A neutral Ag-on-Ca antisite in Ag4CaP2 in P4_2/mnm, tetragonal (28 atoms per supercell) was studied in PBEsol, where its density of electronic states g(E) within roughly 0.4 eV on either side of the Fermi level equals 0.215 states/eV per atom.
CrS8Sb3 in R-3m, rhombohedral was studied in r2SCAN, where its density of electronic states g(E) within roughly 0.4 eV on either side of the Fermi level equals 0.289 states/eV per atom, its near-E_F spin polarization equals -9.19 % and its maximum atom-resolved spin moment equals 2.586 Bohr magnetons.
Within HSE06, substitutional Sn on the As site (8-fold site) in Ag4As3SbSr2 in C222, orthorhombic (1 of 9 replaced) is found to have a density of electronic states g(E) within roughly 0.4 eV on either side of the Fermi level of 0.210 states/eV per atom.
Within r2SCAN-L, Mo2P3 in C2/m, monoclinic is found to have a density of electronic states g(E) within roughly 0.4 eV on either side of the Fermi level of 0.397 states/eV per atom.
NiAs-type IrSn in P6_3/mmc, hexagonal was studied in TASK, where its density of electronic states g(E) within roughly 0.4 eV on either side of the Fermi level equals 0.367 states/eV per atom.
Within r2SCAN-L, the neutral As vacancy (site 1 of 2) in As5In8N3 in I-4m2, tetragonal (32 atoms per supercell) is found to have a density of electronic states g(E) within roughly 0.4 eV on either side of the Fermi level of 0.177 states/eV per atom.
Within HISS, substitutional Mn on the Ru site (next to 1 Co, 4 Ru, 8 Si and 1 W) in CoRu3Si5W in P4mm, tetragonal (1 of 12 replaced) is found to have a density of electronic states g(E) within roughly 0.4 eV on either side of the Fermi level of 0.325 states/eV per atom.
Within v2-sregTM, substitutional In on the Sn site in NbSnTi2 in Fm-3m, cubic (1 of 8 replaced) is found to have a density of electronic states g(E) within roughly 0.4 eV on either side of the Fermi level of 0.800 states/eV per atom.
Within HSE06, Ga substituting for In in AgInSe2 in R-3m (1 in 7) is found to have a density of electronic states g(E) within roughly 0.4 eV on either side of the Fermi level of 0.167 states/eV per atom.
Within HSE06, a neutral W-on-Al antisite (next to 8 Al, 2 Nb and 2 Ta) in Al9NbTaW in Fmm2, orthorhombic (36 atoms per supercell) is found to have a density of electronic states g(E) within roughly 0.4 eV on either side of the Fermi level of 0.292 states/eV per atom.
A neutral vanadium-on-Al antisite (next to 6 Al, 3 V and 3 W) in Al2C2V3W in P3m1, trigonal (32 atoms per supercell) was studied in PBEsol, where its density of electronic states g(E) within roughly 0.4 eV on either side of the Fermi level equals 0.576 states/eV per atom.
Within HISS, substitutional Sn on the Mg site in Mg3Pd2PtY3 in P31m, trigonal (1 of 9 replaced) is found to have a density of electronic states g(E) within roughly 0.4 eV on either side of the Fermi level of 0.527 states/eV per atom.